Calculated properties

Compound; Space group; Case; Method; Remark; Result; measured
ZnGeHf2P4; I-4; -; PET-MAD-S 1.6 (machine-learned potential); -; heat of formation -0.39 eV atom⁻¹; -
RbZn2AsSe; I-4m2; -; PET-OMAD-S+D3(BJ) (machine-learned potential); -; volume 26.9 Å3/atom; -
Zr3TiSi4; Pm; -3% uniaxial strain along [010], other dimensions held; DFT (r2SCAN); -; "average nearest-neighbor distance ⟨d_NN⟩ 2.533 Å; d_min(Si–first shell) 2.395 Å; distance from silicon to the furthest atom in its first coordination sphere 2.958 Å"; -
Pb2MgFeO4; Pmmm; -; DFT (r2SCAN); -; net magnetization 0.44 μB per atom; -
WCo2; Fd-3m; -; DFT-PBEsol; -; "density 14.37 g cm⁻³; average nearest-neighbor distance ⟨d_NN⟩ 2.443 Å; lattice parameter along the a axis 6.534 Å; avg. NN distance at the W site (16 neighbors) 2.739 Å"; -
Ge2ZrTiO8; Pmm2; -; MACE-MPA-0 (machine-learned potential); doubtful: it relaxed to a cell whose proportions differ from the given one's by over 8%; volume 12.4 Å3/atom; -
Ga2LuAlO6; R3; +2% uniaxial strain parallel to [0001]; DFT-PBE; -; calculated electronic band gap 3.22 eV; -
Ge2TiSnO6; R3m; -; DFT-PBEsol; -; heat of formation -1.87 eV atom⁻¹; -
Cs2TeBrF6; Fm-3m; -; MS2; -; electronic density of states near the Fermi level (within about 0.2 eV) 0.405 states/eV per atom; -
Si3CO8; C2/m; under 8 GPa; HSE06@PBE; -; calculated E_g^dir 5.148 eV; -
Cs2LiLaI6; Fm-3m; -; DFT-PBEsol; -; "direction-averaged optical dielectric constant 3.950; zero-frequency electronic refractive index (directional average) 1.988; linear birefringence (e-ray index minus o-ray index) 0.000"; -
ScCu3In2O6; C2/m; -; SevenNet-0+D3(BJ) (machine-learned potential); -; volume 13.6 Å3/atom; -
KI; P6_3/mmc; under 2 GPa; DFT-PBE; -; "lattice parameter along the a axis 4.723 Å; unit-cell parameter c 8.397 Å; density 3.398 g cm⁻³; average nearest-neighbor distance ⟨d_NN⟩ 3.441 Å; d_min(I–first shell) 3.441 Å; distance from iodine to the furthest atom in its first coordination sphere 3.441 Å"; KI (phase not stated) at ambient pressure: density = 3.159 g/cm³ (single crystal, 120 K)
HfZrMo4; F-43m; under 10 GPa; DFT-PBEsol; without LO-TO splitting; highest Γ-point phonon frequency 369 cm⁻¹; -
TaNbV2O10; Pm; -; DFT-PBE; -; electron effective mass m* 1.34 m0; -
InAl2As2Sb; Cm; -; MACE-MPA-0+D3(BJ) (machine-learned potential); -; heat of formation -0.23 eV atom⁻¹; -